DFT results

Sr2FeGaO5 (space group Ima2) by DFT (PBEsol) => maximum local moment m_max 2.76 μB, saturation magnetization 0.00 T, abs((N_↑ − N_↓)/(N_↑ + N_↓)) at EF 0.0 %, energetic preference for ferromagnetism over the lowest-lying alternative ordering -7 meV per magnetic atom
YMoF6 (space group Fm-3m) by r2SCAN meta-GGA => maximum local moment m_max 1.72 μB, saturation magnetization 0.00 T, energetic preference for ferromagnetism over the lowest-lying alternative ordering -3 meV per magnetic atom
Mn2Hg15O3 (space group P1) by r2SCAN meta-GGA => maximum local moment m_max 3.48 μB, saturation magnetization 0.00 T, abs((N_↑ − N_↓)/(N_↑ + N_↓)) at EF 0.0 %, energetic preference for ferromagnetism over the lowest-lying alternative ordering -94.6 meV per magnetic atom
Na3Ti4F18 (space group R-3) by r2SCAN meta-GGA (remark: the magnetic order is undecided) => maximum local moment m_max 0.65 μB, saturation magnetization 0.03 T
CoMn2F6 (space group P2/m) by r2SCAN+U (remark: the magnetic order is undecided) => maximum local moment m_max 4.26 μB, saturation magnetization 1.02 T, energetic preference for ferromagnetism over the lowest-lying alternative ordering -11 meV per magnetic atom
NiNbSe3 (space group C2/m) by r2SCAN+rVV10 (remark: the magnetic order is undecided) => maximum local moment m_max 0.18 μB, saturation magnetization 0.00 T, abs((N_↑ − N_↓)/(N_↑ + N_↓)) at EF 0.0 %, energetic preference for ferromagnetism over the lowest-lying alternative ordering -1 meV per magnetic atom
LiNi3 (space group P63/mmc) by r2SCAN meta-GGA => maximum local moment m_max 0.68 μB, saturation magnetization 0.50 T, abs((N_↑ − N_↓)/(N_↑ + N_↓)) at EF 49 %, energetic preference for ferromagnetism over the lowest-lying alternative ordering 39.6 meV per magnetic atom
NaLiCoN (space group Amm2) by r2SCAN meta-GGA => maximum local moment m_max 1.39 μB, saturation magnetization 0.00 T, energetic preference for ferromagnetism over the lowest-lying alternative ordering -345 meV per magnetic atom
AcMnAsO (space group P4/nmm) by r2SCAN meta-GGA => maximum local moment m_max 3.98 μB, saturation magnetization 0.00 T, energetic preference for ferromagnetism over the lowest-lying alternative ordering -451 meV per magnetic atom
Th2Co15Cu2 (space group R-3m) by DFT (PBE) => maximum local moment m_max 1.57 μB, saturation magnetization 0.95 T, abs((N_↑ − N_↓)/(N_↑ + N_↓)) at EF 70 %, energetic preference for ferromagnetism over the lowest-lying alternative ordering 87 meV per magnetic atom
Ca2Fe2O5 (space group Ima2) by r2SCAN+U => maximum local moment m_max 3.87 μB, saturation magnetization 0.00 T, energetic preference for ferromagnetism over the lowest-lying alternative ordering -240 meV per magnetic atom [expt.: Ca2Fe2O5 (Pnma): ordered moment = 4.5 μB (for Fe, 4.2 K)]
magnesiochromite (magnesium chromite) by r2SCAN meta-GGA => maximum local moment m_max 2.41 μB, saturation magnetization 0.00 T, energetic preference for ferromagnetism over the lowest-lying alternative ordering -38.3 meV per magnetic atom [expt.: ordered moment = 2.63 μB (for Cr, 4.2 K)]
ZnCoO2 (space group P3m1) by r2SCAN+rVV10 => maximum local moment m_max 2.35 μB, saturation magnetization 0.00 T, energetic preference for ferromagnetism over the lowest-lying alternative ordering -71 meV per magnetic atom
Ba2NiRuO6 (space group Fm-3m) by r2SCAN+U => maximum local moment m_max 1.73 μB, saturation magnetization 0.36 T, abs((N_↑ − N_↓)/(N_↑ + N_↓)) at EF 100 %, energetic preference for ferromagnetism over the lowest-lying alternative ordering 17 meV per magnetic atom
Rb2AgPdCl6 (space group Fm-3m) by r2SCAN+rVV10 (remark: the magnetic order is undecided) => maximum local moment m_max 0.35 μB, saturation magnetization 0.03 T, abs((N_↑ − N_↓)/(N_↑ + N_↓)) at EF 6 %, energetic preference for ferromagnetism over the lowest-lying alternative ordering -10.1 meV per magnetic atom
calcite-type cobalt(II) carbonate by DFT (PBE) => maximum local moment m_max 2.49 μB, saturation magnetization 0.00 T, energetic preference for ferromagnetism over the lowest-lying alternative ordering -22 meV per magnetic atom [expt.: saturation magnetisation = 0.0603 T (in the basal plane, spontaneous weak ferromagnetic moment of canted antiferromagnet, not sublattice saturation)]
ZnFe3O2(PO4)2 (space group P21/m) by r2SCAN+U => maximum local moment m_max 3.92 μB, saturation magnetization 0.00 T, energetic preference for ferromagnetism over the lowest-lying alternative ordering -76 meV per magnetic atom
La2MgRuO6 (space group P21/c) by r2SCAN meta-GGA => maximum local moment m_max 1.15 μB, saturation magnetization 0.19 T, energetic preference for ferromagnetism over the lowest-lying alternative ordering 5 meV per magnetic atom
Sc2FeGa8 (space group P4/mmm) by r2SCAN meta-GGA => maximum local moment m_max 1.87 μB, saturation magnetization 0.00 T, abs((N_↑ − N_↓)/(N_↑ + N_↓)) at EF 0.0 %, energetic preference for ferromagnetism over the lowest-lying alternative ordering -161 meV per magnetic atom
Ti5Ga3 (space group I4/mcm) by DFT (PBE) => maximum local moment m_max 0.44 μB, saturation magnetization 0.21 T, abs((N_↑ − N_↓)/(N_↑ + N_↓)) at EF 31 %, energetic preference for ferromagnetism over the lowest-lying alternative ordering 3 meV per magnetic atom
Sr2CuTaO6 (space group Fm-3m) by DFT (PBE) => maximum local moment m_max 0.84 μB, saturation magnetization 0.00 T, energetic preference for ferromagnetism over the lowest-lying alternative ordering -162 meV per magnetic atom
Mn2GeO5 (space group P-1) by r2SCAN+U+rVV10 (remark: the magnetic order is undecided) => maximum local moment m_max 3.43 μB, saturation magnetization 1.16 T, energetic preference for ferromagnetism over the lowest-lying alternative ordering 0.1 meV per magnetic atom
K5V12O6F17 (space group P4/mmm) by r2SCAN+U => maximum local moment m_max 2.25 μB, saturation magnetization 0.00 T
PbMnO3 (lead manganite) (space group P63mc) by r2SCAN+U => maximum local moment m_max 2.55 μB, saturation magnetization 0.00 T, energetic preference for ferromagnetism over the lowest-lying alternative ordering -81 meV per magnetic atom
BaCrF6 (space group C2/m) by r2SCAN+U (remark: the magnetic order is undecided) => maximum local moment m_max 1.62 μB, saturation magnetization 0.21 T, energetic preference for ferromagnetism over the lowest-lying alternative ordering 0.0 meV per magnetic atom
Tl3CoF6 (space group R-3m) by r2SCAN+U => maximum local moment m_max 3.13 μB, saturation magnetization 0.00 T
LaCoSn (space group Pnma) by DFT (PBE) => maximum local moment m_max 0.82 μB, saturation magnetization 0.00 T, abs((N_↑ − N_↓)/(N_↑ + N_↓)) at EF 0.0 %, energetic preference for ferromagnetism over the lowest-lying alternative ordering -14 meV per magnetic atom
Ba2Mn3FeSb4 (space group Cmme) by r2SCAN meta-GGA => maximum local moment m_max 4.15 μB, saturation magnetization 0.00 T, energetic preference for ferromagnetism over the lowest-lying alternative ordering -221 meV per magnetic atom
CaUF6 (space group P21/m) by r2SCAN meta-GGA (remark: the magnetic order is undecided) => maximum local moment m_max 1.68 μB, saturation magnetization 0.00 T, energetic preference for ferromagnetism over the lowest-lying alternative ordering 0.0 meV per magnetic atom
FeF4 (space group Cmce) by r2SCAN+U => maximum local moment m_max 3.17 μB, saturation magnetization 0.00 T, energetic preference for ferromagnetism over the lowest-lying alternative ordering -11 meV per magnetic atom
FePt2Cu (space group P4/mmm) by r2SCAN meta-GGA => maximum local moment m_max 3.50 μB, saturation magnetization 0.00 T, abs((N_↑ − N_↓)/(N_↑ + N_↓)) at EF 0.0 %, energetic preference for ferromagnetism over the lowest-lying alternative ordering -140 meV per magnetic atom
Ti3FeCo2 (space group P4/mmm) by r2SCAN meta-GGA => maximum local moment m_max 1.48 μB, saturation magnetization 0.27 T, abs((N_↑ − N_↓)/(N_↑ + N_↓)) at EF 61 %